SiOCH, modeled as methylated amorphous SiO₂ with 2.8 Si-CH₃ and 1.4 OH per nm², reaction O-H* + Ru(tmm)(CO)3 → O-Ru(CO)3(tmm·H)* (Ru(tmm)(CO)3 = tricarbonyl(trimethylenemethane)ruthenium) at a full inhibitor layer of bis(dimethylamino)dimethylsilane (bound by SiMe2(NMe2)2 + H* → SiC4H12N* + C2H7N; 0.7 per nm²), 1.45 nm² cell / ωB97M-V//r²SCAN+rVV10 (remark: not checked against measurements; one patch of a glass that a learned potential made; the slab may have a lower form) / TS energy relative to separated reactants: 1.39 eV / Ea from the adsorbed state: 2.01 eV / transition-state energy difference between the inhibited and uninhibited surfaces (inhibited − uninhibited, each at its best site): 0.76 eV / ΔE_rxn (separated reactants → adsorbed products): 0.24 eV
Al₃O₃N in the amorphous state, reaction Al-O + H2O → Al-OH + H-O of one molecule with one Al-O bond, mean over 2 typical bonds / PBE0-D3(BJ) on r²SCAN+rVV10 geometries (remark: barely checked against measurements; a learned potential made the glass; probably about 0.2 eV too low, to judge by coupled cluster on molecules; the search is unsure in glasses with a metal; many such bonds gave no path; the molecule may have easier ways to react; at some sites the attacked bond doesn't fully break; at some sites it includes a lasting rearrangement of the glass) / relative TS energy ΔETS (w.r.t. the gas-phase reactant and guest-free glass): 1.57 eV
clean (111) surface of copper, reaction [C2H3O2]* + HfCp(NMe2)3 → NMe2* + [C2H3O2]Hf(C5H5)(NMe2)2* (HfCp(NMe2)3 = (cyclopentadienyl)tris(dimethylamido)hafnium) at a full inhibitor layer of acetic acid (bound by AcOH → C2H3O2* + ½ H2; 6.7 per nm²), 1.48 nm² cell / optB88-vdW//r²SCAN+rVV10 (remark: not checked against measurements; a surface atom is drawn up, over an unknown barrier; from a constrained structure, not a true saddle) / TS energy relative to separated reactants: 1.62 eV / Ea from the adsorbed state: 2.39 eV
a-TiO₂ (4.1 OH/nm²), reaction [C6H6N]* + MoCl5 → Cl* + [C6H6N]MoCl4 at a full inhibitor layer of aniline (bound by aniline + OH* → C6H6N* + H2O; 2.7 per nm²), 1.46 nm² cell / optB88-vdW//r²SCAN+rVV10 (remark: not checked against measurements; from a constrained structure, not a true saddle; one patch of a glass that a learned potential made; the products lie above the transition state) / TS energy relative to separated reactants: -1.47 eV